First-principles data

Crystal; Theory; Remark; Al–I bond length in the adsorbate [Å]
AlH2I(ads) on Al3Sc(111) with Al/Sc termination; rev-vdW-DF2; some starts fell apart, so it may be short-lived; 2.67